crystal; case; functional; remark; result
pristine cobalt (0001) substrate; "surface Co atom (bonded to H and 9 Co; level with the adsorbate-free surface's top heavy atom; one of 3 alike) beside reacted SiH2I2 (split into SiH (on Co), H (on Co) and 2 × I (on Co)), at a coverage of 1.19/nm²"; r2SCAN ΔSCF on r2SCAN+rVV10 geometries; "its lab check passed, but had no case like this; other products may be lower; about the mean of a spin-split line"; "ΔBE(Co 2p3/2) vs. the substrate peak -0.05 eV; Co 2p3/2 CLS in the initial-state approximation, relative to the substrate peak -0.03 eV; Co 2p3/2 core-level shift from the substrate line (final-state part only) -0.02 eV"
CoSi2(111) (bare, Si-Co-Si termination); "surface Co atom (bonded to 7 Si, and to Hf of the adsorbate; 0.6 Å below the adsorbate-free surface's top heavy atom; one of 3 alike) beside intact adsorbed Hf(NMe2)4, at a coverage of 0.91/nm²"; RPBE ΔSCF on r2SCAN+rVV10 geometries; its lab check passed, but had no case like this; ΔBE(Co 2p3/2) vs. the substrate peak -0.16 eV